First-principles data

CdScSe2 (cadmium scandium selenide) in P4/mmm
functional: DFT-PBEsol
minimum optical phonon frequency ω_min at the Γ point (imaginary modes negative): 41.50 cm-1

Rh-Al compound Rh3Al5 in P-6m2
functional: DFT-PBEsol
minimum optical phonon frequency ω_min at the Γ point (imaginary modes negative): 55.10 cm-1
ρph(300 K) in the ab plane: 14.79 micro-ohm cm
phonon resistivity ρph parallel to c at room temperature: 8.991 micro-ohm cm
electron-phonon coupling parameter: 0.332
electronic MFP λe (T = 300 K): 10.43 nm

SiC in Imm2, at 5 GPa
functional: DFT-r2SCAN
minimum optical phonon frequency ω_min at the Γ point (imaginary modes negative): 263.3 cm-1
average lattice thermal conductivity at room temperature: 248.4 W/m-K
average κL at room temperature (isotopically pure): 272.6 W/m-K
experiment: SiC (6H, P63mc) at ambient pressure: thermal conductivity = 5 W/(cm K)

Sc2Te (scandium telluride) in I4/mmm
functional: HISS
minimum optical phonon frequency ω_min at the Γ point (imaginary modes negative): 92.38 cm-1